First-principles data

According to PBEsol, the hafnium zirconium carbide HfZr3C4 (space group #221) has a G of 175 GPa and an E of 423 GPa.
At the HSE06 level, Ba3In2WO9 (space group P-3m1) shows a magnetic moment of 0.00 Bohr magnetons per atom.